{"formula": "monoclinic SnHfO4", "sg": "P21/c, monoclinic", "case": "(010) face, 7.2 Å thin film", "xc": "GGA-PBEsol", "surface energy [J/m2]": 1.38}
{"formula": "rhombohedral CdAu", "sg": "R-3m, rhombohedral", "case": "(11-20) face, 7.5 Å thin film", "xc": "GGA-PBEsol", "surface energy [J/m2]": 0.91}
{"formula": "rhombohedral TaTiC2", "sg": "R-3m, rhombohedral", "case": "(11-20) face, 6.2 Å thin film", "xc": "PET-OMat-S (machine-learned potential)", "surface energy [J/m2]": 3.26}
{"formula": "orthorhombic ordered Hf0.5Ti0.5Si", "sg": "Pmc21, orthorhombic", "case": "(010) face, 10.3 Å thin film", "xc": "PET-MAD-S 1.6 (machine-learned potential)", "surface energy [J/m2]": 2.48}